Within optB88-vdW on rev-vdW-DF2 geometries, an ordered monolayer of the carboxylic acid C7HF5O2 (R-COOH → RCOO* + ½ H2, R = pentafluorophenyl) on pristine (111) facet of Ir (2.62 molecules per nm², 1 per cell) (remark: not checked against measurements; noisy by about 0.05 eV) is found to have a work function of the surface without the monolayer of 5.77 eV. Within optB88-vdW on rev-vdW-DF2 geometries, an ordered monolayer of the alkyne C10H18 (R-C≡CH → RCC* + ½ H2, R = octyl) on pristine (111) facet of Pt (4.28 molecules per nm², 2 per cell) (remark: not checked against measurements; noisy by about 0.05 eV) is found to have a work function of the surface without the monolayer of 5.99 eV. An ordered monolayer of the carboxylic acid C11H5F17O2 (R-COOH → RCOO* + ½ H2, R = 1H,1H,2H,2H-perfluorodecyl) on pristine (110) facet of Nb (3.72 molecules per nm², 2 per cell) was studied in rev-vdW-DF2 (remark: not checked against measurements), where its work function of the surface without the monolayer equals 4.68 eV. An ordered monolayer of the phosphonic acid C4H11O3P (R-PO(OH)2 → RPO3H* + H*, R = butyl, H* on a surface anion) on clean RuO$_2$(110) (3.4 molecules per nm², 2 per cell) was studied in rev-vdW-DF2 (remark: not checked against measurements; r2SCAN+rVV10's magnetism here may be an artefact), where its work function of the surface without the monolayer equals 5.68 eV. Within rev-vdW-DF2, an ordered monolayer of the carboxylic acid C12H24O2 (R-COOH → RCOO* + ½ H2, R = undecyl) on pristine (111) facet of Al (4.15 molecules per nm², 2 per cell) (remark: not checked against measurements) is found to have a work function of the surface without the monolayer of 4.23 eV. Within optB88-vdW on rev-vdW-DF2 geometries, an ordered monolayer of the alkyne C8H6 (R-C≡CH → RCC* + ½ H2, R = phenyl) on pristine (111) facet of Ni (3.21 molecules per nm², 1 per cell) (remark: not checked against measurements; noisy by about 0.05 eV) is found to have a work function of the surface without the monolayer of 5.38 eV. Within r2SCAN+rVV10 on rev-vdW-DF2 geometries, an ordered monolayer of the thiol C8H18S (R-SH → RS* + ½ H2, R = octyl) on clean θ-TaN(0001) slab terminated in Ta (3.84 molecules per nm², 2 per cell) (remark: not checked against measurements) is found to have a work function of the surface without the monolayer of 5.24 eV. Within rev-vdW-DF2, an ordered monolayer of the thiol C6H5F9S (R-SH → RS* + ½ H2, R = 1H,1H,2H,2H-perfluorohexyl) on pristine (100) facet of Cu (2.63 molecules per nm², 1 per cell) (remark: not checked against measurements) is found to have a work function of the surface without the monolayer of 4.81 eV.